First-principles data

When polar orthorhombic (Pca21) ZrO2 with Ba on 6.25% of the cation sites and compensating vacancies on 3.12% of the O sites ((001) film at +2% biaxial strain, one quasi-random Zr30Ba2O62 cell, uniform polarization reversal with oxygen crossing the cation planes, through Pbcm) is calculated with r²SCAN+rVV10, the V/N_cation at the transition state is 34.70 Å³ and the calculated band gap (at the transition state) is 3.7 eV.
When polar orthorhombic ZrO2 (space group Pca2_1) with 12.5% of the cations replaced by La and 6.25% by W (0 GPa, Zr26La4W2O64 quasirandom supercell, single configuration) is calculated with r²SCAN+rVV10, the volume/cation is 35.45 Å³ and the mean displacement of the anions along the polar axis from the cubic fluorite positions is 0.255 Å.
We ran r²SCAN+rVV10 on B1-phase AlN with Mg occupying 37.5% and Mo occupying 12.5% of cation sites (0 GPa, Al24Mg18Mo6N48 quasirandom supercell, single configuration) and found that its volume/cation is 18.45 Å³.
When layered hexagonal (held flat) AlN with Li on 16.7% of the cation sites and P on 16.7% of the cation sites (stress-free, one quasi-random Al32Li8P8N48 cell) is calculated with r²SCAN+rVV10, the volume/cation is 19.06 Å³ and the ratio of lattice constants c/a is 1.252.
When Ti-doped orthorhombic Pbcn HfO2 with 6.25% of cation sites doped (0% biaxial strain relative to the polar phase's (001) plane, lowest-energy orientation for this phase, one Hf30Ti2O64 SQS cell) is calculated with r²SCAN+rVV10, the volume/cation is 36.52 Å³ and the half the trace of the in-plane stress tensor (tensile positive) is 5.5 GPa.
When La/H co-substituted polar orthorhombic HfO2, La at 3.12% of the cation sublattice and H at 1.56% of the anion sublattice (σ = 0, Hf31LaO63H SQS (one configuration), lowest path found for P reversal of 32 f.u., no constraint on the path) is calculated with r²SCAN+rVV10, the V/N_cation at the transition state is 33.17 Å³ and the calculated band gap (at the transition state) is 4.7 eV.
When layered hexagonal (held flat) AlN with Y on 8.33% of the cation sites (clamped to the wurtzite phase's (0001) plane at 0% biaxial strain, one quasi-random Al44Y4N48 cell) is calculated with r²SCAN+rVV10, the volume/cation is 19.62 Å³, the ratio of lattice constants c/a is 1.427 and the half the trace of the in-plane stress tensor (tensile positive) is -30.1 GPa.
When vacancy-compensated Ca-doped Pca2₁ Hf0.5Zr0.5O2, Ca on 6.25% of cation sites and vacancies on 3.12% of O sites (0% biaxially strained (001) film, disorder represented by a single Hf15Zr15Ca2O62 SQS, concerted polarization flip via Pbcm as the oxygens pass between cations from one side of their plane to the other) is calculated with r²SCAN+rVV10, the V/N_cation at the transition state is 33.25 Å³ and the calculated band gap (at the transition state) is 3.9 eV.
We ran r²SCAN+rVV10 on Lu-doped wurtzite GaN with Lu on 33.3% of cation sites ((0001) thin film, in-plane biaxial strain +2%, one Ga32Lu16N48 quasirandom supercell, homogeneous ferroelectric switching along the path through the planar h-BN-like configuration) and found that its V/N_cation at the transition state is 24.57 Å³, its ratio of lattice constants c/a at the transition state is 1.412 and its calculated band gap (at the transition state) is 1.7 eV.
We ran r²SCAN+rVV10 on yttrium and phosphorus co-doped Hf0.5Zr0.5O2, antipolar orthorhombic phase (Pbca), at 3.12% and 3.12% of cation sites, respectively (0 GPa, Hf15Zr15YPO64 quasirandom supercell, single configuration) and found that its volume/cation is 33.61 Å³.
We ran r²SCAN+rVV10 on tetragonal (P42/nmc) HfO2 with Ba on 6.25% of the cation sites and Ta on 12.5% of the cation sites (stress-free, one quasi-random Hf26Ta4Ba2O64 cell) (remark: the tetragonal cell is distorted, and is tetragonal only on average) and found that its volume/cation is 34.17 Å³.
We ran r²SCAN+rVV10 on magnesium- and hafnium-codoped wurtzite AlN, with 8.33% and 8.33% of cation sites occupied, respectively ((0001) film biaxially strained by -3%, one Al40Mg4Hf4N48 SQS, P reversal in 48 f.u., lowest path found, path unconstrained) and found that its V/N_cation at the transition state is 21.39 Å³, its ratio of lattice constants c/a at the transition state is 1.697 and its calculated band gap (at the transition state) is 2.7 eV.
We ran r²SCAN+rVV10 on orthorhombic Pca2₁ ZrO2 (in-plane lattice fixed to the polar phase's (011) plane at +2% biaxial strain, most stable orientation of this phase) and found that its volume/cation is 34.72 Å³ and its half the trace of the in-plane stress tensor (tensile positive) is 6.5 GPa.
When vacancy-compensated Mg-doped Pca2₁ Hf0.25Zr0.75O2, Mg on 6.25% of cation sites and vacancies on 3.12% of O sites (σ = 0, one Zr23Hf7Mg2O62 SQS supercell, coherent polarization reversal with polar/spacer layer exchange) is calculated with r²SCAN+rVV10, the V/N_cation at the transition state is 33.68 Å³ and the calculated band gap (at the transition state) is 4.2 eV.
When antipolar orthorhombic (Pbca) HfO2 with Tb on 6.25% of the cation sites and compensating vacancies on 1.56% of the O sites (stress-free, one quasi-random Hf30Tb2O63 cell) is calculated with r²SCAN+rVV10, the volume/cation is 33.38 Å³.
We ran r²SCAN+rVV10 on polar orthorhombic (Pca21) ZrO2 with La on 6.25% of the cation sites and Cl on 3.12% of the anion sites (stress-free, one quasi-random Zr30La2O62Cl2 cell, uniform polarization reversal with oxygen crossing the cation planes, through Pbcm) and found that its V/N_cation at the transition state is 34.68 Å³ and its calculated band gap (at the transition state) is 4.1 eV.
When polar orthorhombic (Pca21) Hf0.75Zr0.25O2 with Ba on 3.12% of the cation sites and compensating vacancies on 1.56% of the O sites (stress-free, one quasi-random Hf23Zr8BaO63 cell, uniform polarization reversal with oxygen crossing the cation planes, through Pbcm) is calculated with r²SCAN+rVV10, the V/N_cation at the transition state is 32.93 Å³ and the calculated band gap (at the transition state) is 4.1 eV.
When sphalerite-structure AlN:(Li,Si) with 12.5 at.% Li and 25 at.% Si relative to all cations (0 GPa, Al30Si12Li6N48 quasirandom supercell, single configuration) is calculated with r²SCAN+rVV10, the volume/cation is 20.21 Å³.
When vacancy-compensated Gd-doped Pca2₁ Hf0.75Zr0.25O2, Gd on 6.25% of cation sites and vacancies on 1.56% of O sites (0 GPa, Hf23Zr7Gd2O63 quasirandom supercell, single configuration) is calculated with r²SCAN+rVV10, the volume/cation is 33.74 Å³ and the mean displacement of the anions along the polar axis from the cubic fluorite positions is 0.275 Å.
We ran r²SCAN+rVV10 on Be-doped wurtzite ZnO with Be on 8.33% of cation sites ((0001) film biaxially strained by -2%, one Zn44Be4O48 SQS, P reversal in 48 f.u., lowest path found, path unconstrained) and found that its V/N_cation at the transition state is 22.46 Å³, its ratio of lattice constants c/a at the transition state is 1.717 and its calculated band gap (at the transition state) is 1.4 eV.
When polar orthorhombic (Pca21) HfO2 with Sr on 3.12% of the cation sites, compensating vacancies on 1.56% of the O sites and uncompensated vacancies on 1.56% of the O sites (stress-free, one quasi-random Hf31SrO62 cell, uniform polarization reversal with the polar and spacer layers swapping roles) is calculated with r²SCAN+rVV10 (remark: another path to the same state is lower), the V/N_cation at the transition state is 35.23 Å³ and the calculated band gap (at the transition state) is 1.8 eV.
When vacancy-compensated Lu-doped Pca2₁ ZrO2, Lu on 6.25% of cation sites and vacancies on 1.56% of O sites (-2% biaxially strained (111) film, disorder represented by a single Zr30Lu2O63 SQS, concerted polarization flip via Pbcm as the oxygens pass between cations from one side of their plane to the other) is calculated with r²SCAN+rVV10, the V/N_cation at the transition state is 32.77 Å³ and the calculated band gap (at the transition state) is 3.4 eV.
When wurtzite AlN with Zn on 12.5% of the cation sites and Ge on 12.5% of the cation sites (stress-free, one quasi-random Al36Zn6Ge6N48 cell, uniform polarization reversal through the layered hexagonal structure) is calculated with r²SCAN+rVV10, the V/N_cation at the transition state is 20.10 Å³, the ratio of lattice constants c/a at the transition state is 1.290 and the calculated band gap (at the transition state) is 1.7 eV.
We ran r²SCAN+rVV10 on Zr-substituted wurtzite AlN (cation-site fraction 6.25%) with compensating cation vacancies (cation-site fraction 2.08%) ((0001) film biaxially strained by -3%, one Al44Zr3N48 SQS, P reversal in 48 f.u., lowest path found, path unconstrained) and found that its V/N_cation at the transition state is 20.97 Å³, its ratio of lattice constants c/a at the transition state is 1.699 and its calculated band gap (at the transition state) is 3.3 eV.